HfTiVS6 (space group P3m1) was studied in vdW-DF-C09, where its magnetic moment per atom equals 0.11 Bohr magnetons per atom. MoSr3O6 (space group #12) (external pressure of 5 GPa) was studied in HSE06 hybrid DFT, where its computed smallest direct gap equals 3.953 eV and its median optical transition energy equals 9.521 eV.